Simulation summary

- W12Po2Se11S11 in P3: r²SCAN+D4 theoretical bandgap energy 0.7 eV
- Sc5SiSb4 in Cmcm, (010) facet: DFT (r2SCAN) surface energy per unit area 0.5 J/m^2
- Bi7MoO8(NO3)8 in Cm: r²SCAN+rVV10 magnetic moment 0.1 Bohr magnetons per atom
- LaRuOsSi2 in I-4m2, (001) surface: DFT (r2SCAN) surface energy per unit area 1.4 J/m^2
- Ti7O11N2 in C2/m: hybrid DFT (HSE06) magnetic moment 0.0 Bohr magnetons per atom
- Li2Ba2Mg2Al2GeSiN8 in P1: DFT (r2SCAN) electronic contribution to the dielectric constant from r2SCAN 5.03
- Li3Fe13Co32Sn14P2 in P-4m2: DFT (r2SCAN) largest atomic magnetic moment 3.14 Bohr magnetons, saturation magnetic polarisation J_s 1.09 T, spin polarization ratio at the Fermi energy (absolute value) 97 %, energy by which FM order is favored over the best competing order 32 meV per magnetic atom
- Y2Mg2Si2Te in R-3m: r²SCAN+rVV10 average volume per atom 25 Å³ per atom
- NbAs in P-6m2: DFT (r2SCAN) E_form -0.8 eV atom⁻¹
- ZrMo2N4 in Pnnm: DFT (r2SCAN) E_form -1.1 eV atom⁻¹
- Sm18Si4As17 in P-3m1: DFT (r2SCAN) density 6.81 g cm⁻³, energy relative to competing phases 28 meV per atom, DOS at E_F 0.12 per eV per atom
- SnO2 (tin dioxide) in P21/c, (11-1) facet: r²SCAN+rVV10 surface energy per unit area 1.6 J/m^2
- BiInO3 (bismuth indate) in R3c: DFT-PBEsol theoretical minimum direct energy gap 3.21 eV
- BaCd2O3 in Immm: DFT (r2SCAN) rigidity modulus 41 GPa, E-modulus 108 GPa
- LiMgBeInTe4 in I-4: r²SCAN+rVV10 density 4.62 g cm⁻³, energy relative to competing phases 20 meV per atom, cohesive energy (E_coh) 3.21 eV atom⁻¹
- DyPdCu4 in F-43m: DFT (r2SCAN) (remark: 4f moments left out) magnetic moment 0.0 Bohr magnetons per atom